DFT results

- OsAl [Pm-3m], Ca migration by the vacancy mechanism, on Os's site, paired with a vacancy of Os: RPBE on r2SCAN geometries (remark: not checked against measurements; an upper bound; activation energies built on it missed their lab check) migration energy for three-dimensional diffusion 2.73 eV, highest transition-state energy among the impurity hops, referenced to the ground-state impurity–vacancy complex 0.66 eV
- cubic BAs [F-43m], Pd_i diffusion, path: the lowest for long-range travel, charge 0: PBEsol (remark: not checked against measurements) diffusion barrier 0.99 eV, migration volume (positive if pressure raises the barrier) -1.3 Å³, ∂Em/∂ε_biax in the (001) plane, tensile strain positive 17 meV/%, lowest (signed) strain coefficient of the migration energy among orientations, under uniaxial tension along [110] 8 meV/%, upper limit over orientations of the slope of hopping barrier versus tensile strain, uniaxial loading along [110] 8 meV/%